According to CCSD(T)//ωB97X-D3(BJ), dissociative electron attachment to gas-phase CH2FCN producing CH2F⁻ and CN (parent molecule: fluoroacetonitrile) (remark: not checked against measurements) has a thermochemical threshold at 0 K of 4.73 eV.

At the ωB97M-V//ωB97X-D3(BJ) level, gaseous HfHCl2⁺ (cation of: dichlorohydridohafnium) shows a spin degeneracy of the electronic ground state of 1.

At the LDA on r2SCAN+rVV10 geometries level, a free-standing ZrO2 slab (parent phase: polar orthorhombic Pca21, orientation: (101), cation layers: 8) (polar along c, 1 N_O (positive face) and 1 F_O (negative face) per 37 Å² surface cell) (remark: not checked against measurements) shows a surface energy σ (mean of both faces, relative to the crystal and free HF and NH3 and H2O at 0 K) of 1.91 J/m^2, an energy relative to the bulk monoclinic (P21/c) phase and free HF and NH3 and H2O at 0 K of 592.9 meV per cation, a ΔE_bulk of the parent phase relative to the m-phase (P21/c) of 40.1 meV per cation, an energy change from the bare film (per pair of charges put on the faces, taking up HF and NH3 and giving off H2O, negative if favorable) of -0.519 eV and an E_vac at the face with positive polarisation charge referenced to E_vac at the face with negative polarisation charge of -0.91 eV.

According to rev-vdW-DF2, the surface reaction Al(acac)I(ads) → Al(acac)(ads) + I(ads) on IrAl(110) (Al/Ir-terminated) (acac: acetylacetonate) (remark: this method missed its lab check; DFT didn't follow the whole path) has a reaction barrier measured from the adsorbed reactant of 0.16 eV.